First-principles data

Q: What does RPBE on rescaled r2SCAN geometries give for cleavage through a sheet of Si on Pt sites in the (111) plane of Pt (Fm-3m) (3.72 Si per nm² or 1 per 4 primitive cells of the plane, neutral cell, cut between atomic planes 2.27 Å apart) (remark: not checked against measurements)?
A: The rigid ΔW_sep per Si atom (doped minus pure crystal) is 0.31 eV, the σ_max of the rigid traction–separation curve (estimated at the r²SCAN peak position) is 24.6 GPa and the relative change in peak traction compared with the pure crystal, estimated at the r2SCAN peak opening is 4.7 %.

Q: What does PBEsol on rescaled r2SCAN geometries give for brittle cleavage along a (0001) sheet of Si solutes occupying Ru lattice sites in hexagonal ruthenium (Ru) (P63/mmc) (Γ_Si = 3.95 nm⁻² (1 per 4 primitive 2D cells), cell charge q = 0, cleaved between atomic planes spaced by 2.13 Å) (remark: not checked against measurements; may be of another magnetic state)?
A: The rigid ΔW_sep per Si atom (doped minus pure crystal) is -1.10 eV, the σ_max of the rigid traction–separation curve (estimated at the r²SCAN peak position) is 38.4 GPa and the relative change in peak traction compared with the pure crystal, estimated at the r2SCAN peak opening is -8.9 %.